DFT results

Within PBE0@PBE, the (11-20) surface plane of InAl2BP4 in P3m1, #156 (film 7.5 angstroms in thickness) is found to have a calculated band gap of 2.7 eV. Within PBE, a 2D sheet of Ge4Te3Se is found to have an ionization potential of 4.3 eV. Pt substituting for Rh in Ru4Rh in P63/mmc (16.7% Pt) was studied in PBE, where its density of states within about 0.4 eV of the Fermi level equals 0.976 states/eV per atom. A neutral O vacancy (next to 2 Ge and 1 Si) in GeSiO4 in Cmmm (under -1.5% of biaxial strain in the (001) plane ({001} on the underlying tetragonal axes), 24-atom cell) was studied in PBEsol, where its calculated widest gap near the Fermi level equals 2.184 eV and its calculated gap between filled and empty levels equals 2.184 eV. Within HSE06, a neutral Te-on-S antisite defect (Te(S)) (site 3 of 3) in CdZn5S3Te3 in P3m1, #156 (36-atom host supercell) is found to have a calculated widest gap near the Fermi level of 0.789 eV and a calculated gap between filled and empty levels of 0.789 eV. Within HSE06, the (110) surface of zinc-blende SiGe in F-43m (4.0 Å film, hydrogen-capped) is found to have an electron affinity of 2.6 eV. Within PBE+D3(BJ), a 2D sheet of ε-GaSe (4-layer-thick film) is found to have an electron affinity of 4.1 eV. Experiment gives GaSe (phase not stated) an electron affinity of 3.35 eV. Within optB86b-vdW, a 2D sheet of Sc2SeTe2 in R-3m, #166 (2-layer-thick film) is found to have an electron affinity of 5.2 eV. The (100) surface plane of In5PAs4 in I-4, #82 (film 19.1 angstroms in thickness) was studied in PET-OMat-S (machine-learned potential), where its surface energy equals 0.7 J/m2. Al substituting for Sn in Au2AgSn in P-6m2 (1 in 8) was studied in PET-OMAD-S (machine-learned potential), where its substitution energy equals -0.2 eV. The (010) surface plane of HfTiO4 in P21212, #18 (film 10.1 angstroms in thickness) was studied in PBEsol, where its mean distance to the nearest neighbour equals 1.890 Å, its distance between the film's outermost nuclei equals 9.263 Å and its shortest distance between two atoms equals 1.799 Å. The (110) surface plane of carobbiite (KF) (film 5.6 angstroms in thickness) was studied in PBEsol, where its ionization potential equals 5.5 eV. When KF (Fm-3m) is measured, the ionisation energy is 10.44 eV (photoelectric threshold). Within PBE, the (110) surface plane of cubic CdF2 (film 5.8 angstroms in thickness) is found to have a mean distance to the nearest neighbour of 2.325 Å, a distance between the film's outermost nuclei of 3.922 Å and a shortest distance between two atoms of 2.305 Å. NiAg3In8 in P422, #89 was studied in r2SCAN, where its calculated band gap equals 0.0 eV. Ba2LaCu3O7 in Pmmm, #47 was studied in PBE+rVV10L (remark: doubtful), where its density of states within about 0.4 eV of the Fermi level equals 0.375 states/eV per atom. Within PBE+D3(BJ), a Bi atom occupying a Se lattice site (Bi(Se)) (next to 3 Sn) in SnZnSe2 in R3m, #160 (1/14 substitution) is found to have a lattice constant a of 3.989 Å, a lattice constant c of 23.50 Å, a mean distance from the doped site to its 3 nearest neighbours of 2.946 Å and a change in volume per atom of 0.513 %.